NiTiZrHf (I4/mmm) | PET-OMat-S (machine-learned potential) | transverse acoustic velocity v_T in polycrystalline form: 2.109 km/s | Debye temperature derived from elastic moduli: 269.6 K
IrRh2Pt (P4/mmm), Au substituting for Rh, 1 in 16 | r2SCAN+rVV10 | ΔE_sub: 0.98 eV
ordered Cs₁.₅Rb₀.₅NaAs (P3m1) | WC (remark: doubtful) | harmonic average of the effective mass of holes over crystal directions: 2.316 m_0
Zr₆CO (R32), neutral N interstitial defect, 32-atom cell, from the pure elements | SOGGA (remark: doubtful: it includes the strain energy of another functional's geometry) | E_f: -3.81 eV